DFT results

Calculations on Mg19P2N10Te (P63/mmc, No. 194) with r2SCAN yield a net moment of 0.0 μB/atom.
Calculations on CdGaBiSe (cadmium gallium bismuth selenide) (P-6m2, No. 187) with r2SCAN+D4 yield a net moment of 0.0 μB/atom.
Calculations on CuS2 (C2/m) with r2SCAN yield a net moment of 0.0 μB/atom.
Calculations on InGaO (indium gallium oxide) (P3m1, No. 156) with r2SCAN yield a net moment of 0.0 μB/atom.